## a-InGaZnO (In:Ga:Zn = 1:1:2), In atom (with a share of the trapped electrons; neighbours O at 2.12, 2.20, 2.26, 2.28 and 2.32 Å; nearest metal Ga at 2.93 Å; 3.22 Å from the defect) at interstitial H (charge -1; as a hydroxyl; nearest metals Zn at 2.3 Å, In at 2.5 Å, In at 2.8 Å, Zn at 2.8 Å and Ga at 3.1 Å)
HSE06 ΔSCF on r2SCAN geometries results
remark: not checked against measurements; a learned potential made the glass; it may ionize in a larger cell; metals trap two of the electrons, and in HSE06 such forms are almost never as stable as charge +1; includes a lasting rearrangement of the glass; without the cell's charged background, about 0.2 eV higher per unit of positive charge
EB(In 3d) − ⟨EB(In 3d, defect-free film)⟩: -0.88 eV

## CH2CHCHO* + O* -> CHCHCHO* + OH* on Cu (111)
harmonic transition-state theory on optB88-vdW//rev-vdW-DF2 results
remark: the same calculation in rev-vdW-DF2 missed its lab check on barriers
log10 of the forward rate constant in site⁻¹ s⁻¹ at 200 °C and unit coverages: 3.4
log10 of the forward rate constant in site⁻¹ s⁻¹ at 300 °C and unit coverages: 5.2
log10 of the forward rate constant in site⁻¹ s⁻¹ at 400 °C and unit coverages: 6.4
300 °C reverse rate constant per site at unit coverages, log10(k/s⁻¹): 4.3